NiPd8Al2 (Immm) by r2SCAN => cell volume per atom 14.7 Å^3/atom
La4PtAsTe2 (P2/m) by r2SCAN+rVV10 => cell volume per atom 31.3 Å^3/atom
Zn4Al3 (P-1) by r2SCAN => cell volume per atom 15.2 Å^3/atom
Mg3Ag2Zn3 (Pmmm) by r2SCAN => cell volume per atom 16.9 Å^3/atom
LiTlScBr5 (C2/c) by r2SCAN+rVV10 => cell volume per atom 30.3 Å^3/atom
NH4VBr3 (P63) by r2SCAN+U+rVV10 => cell volume per atom 16.6 Å^3/atom
beta-Mn-type Mo3Al2C by r2SCAN => cell volume per atom 13.4 Å^3/atom
PrRu2Si2 (I4/mmm) by r2SCAN => cell volume per atom 17.5 Å^3/atom
Li3WRh4 (I4/mmm) by r2SCAN => cell volume per atom 12.8 Å^3/atom
K3UGe2O8 (P-3m1) by r2SCAN+U => cell volume per atom 16.1 Å^3/atom
MgTa2Pd9 (I4/mmm) by r2SCAN => cell volume per atom 15.3 Å^3/atom
HfTa5 (Cmmm) by r2SCAN => cell volume per atom 18.6 Å^3/atom
Mn3Zn (P4/mmm) by r2SCAN => cell volume per atom 14.5 Å^3/atom
HfTi2Mn (Immm) by r2SCAN => cell volume per atom 16.4 Å^3/atom
Ba5Pu3O12 (P-62m) by r2SCAN => cell volume per atom 17.9 Å^3/atom
Cs2RbAlSb2 (Ibam) by r2SCAN+rVV10 => cell volume per atom 41.9 Å^3/atom